Calculated properties

According to GGA-PBEsol, a (10-10) slab of Al2Fe3Si (P6_3/mmc, #194) (12.4-Å-thick slab) has a specific surface energy of 2.3 J/m².
At the WC level, a (100) slab of Mg3Rh4W (I4/mmm, #139) (8.7-Å-thick slab) (remark: doubtful: it includes the strain energy of another functional's geometry) shows a specific surface energy of 2.0 J/m².